According to HSE06 on r²SCAN geometries, an O atom (bonded to 1 Ga and 2 Zn at 1.84 to 1.92 Å) in amorphous-phase InGaZnO4 (defect-free, quenched sample 3) (remark: such values missed their lab check; a learned potential made the glass) has a quadrupole coupling C_Q of ¹⁷O of 5.73 MHz.